| formula | space group | case | functional | remark | result |
|---|---|---|---|---|---|
| ordered Ge0.75Si0.25O2 | Pmmm | - | r2SCAN meta-GGA | - | shear modulus μ 164 GPa; modulus of elasticity 408 GPa |
| Dy4MgRu | F-43m | - | r2SCAN meta-GGA | - | mass per unit volume 8.11 g cm⁻³; N(E_F) 0.94 per eV per atom |
| Sn3MgSe4S2Cl2 | P-3m1 | - | r²SCAN+rVV10 | - | bulk modulus B 30 GPa |
| Hf3Ge(101) surface | P4_2/n | - | r2SCAN meta-GGA | - | work function φ 3.73 eV |
| aluminum chloride (AlCl3) | I4_132 | (310) facet | r2SCAN meta-GGA | - | valence band maximum below the vacuum level 8.29 eV |
| AgLa2Si3 | P-6m2 | - | anisotropic Eliashberg theory in PBEsol | - | T_c obtained by solving the anisotropic Eliashberg equations 8.2 K |
| Ca2O2F2(100) surface | P2_1/m | - | r²SCAN+rVV10 | - | valence band maximum below the vacuum level 5.47 eV |
| marcasite-type RuSb2 | Pnnm | - | strained cells' stresses (r²SCAN) | - | longitudinal elastic stiffness given to AMSET 244 GPa |
| Cu4AlS5 | I-4 | (211) surface | r2SCAN meta-GGA | - | surface energy per unit area 0.66 J m⁻² |
| Ti4MgB4N3 | P-3m1 | - | r2SCAN meta-GGA | - | V/N 9.1 A^3/atom |
| Mg4Ni6Ge2O16As | Cm | - | r²SCAN+DMFT at 600 K with no U on the anions, paramagnetic | as a metal, which may be false | lowest plasmon energy (DMFT, best-conducting or mean polarization) 0.55 eV |
| SrBr3 | R-3c | - | r2SCAN meta-GGA | - | maximum local magnetic moment 0.30 μ_B; saturation magnetization 0.09 T; Fermi-level spin polarization magnitude 63 %; energetic preference for ferromagnetism over the lowest-lying alternative ordering 6 meV per magnetic atom |
| eta-Hf3N2 | R-3m | - | r2SCAN meta-GGA | - | magnetic moment per atom 0.00 μB/atom |
| PdTl2As4Se8 | P-1 | - | HSE06 hybrid DFT | - | theoretical smallest valence-to-conduction band separation at the same k-point 1.51 eV; theoretical E_gap with SO coupling 1.32 eV |
| AuCuSiTe3 | Cc | temperature: 300 | Boltzmann equation in PET-MAD, on a structure that the potential relaxed and DFT didn't | - | proportion of lattice thermal conductivity due to interband phonon tunnelling at 300 K (Boltzmann transport, machine-learned interatomic potential) 25.26 %; relative contribution of four-phonon processes to the scattering of heat-carrying modes at 300 K, from the Boltzmann transport equation with a machine-learned potential 21.6 %; thermal-conductivity-weighted median phonon mean free path at 300 K from the BTE with a machine-learning interatomic potential 18.6 nm; lattice thermal conductivity κ_a at 300 K (Boltzmann transport, ML potential) 0.32 W/(m K); lattice thermal conductivity κ_b at 300 K from BTE calculations with an ML potential 0.42 W/(m K); lattice thermal conductivity along the c axis at 300 K (BTE, MLIP) 0.40 W/(m K) |
| BeAs | I-4m2 | - | r2SCAN meta-GGA | - | mass per unit volume 4.27 g cm⁻³; cohesion energy 3.33 eV per atom; N(E_F) 0.283 per eV per atom |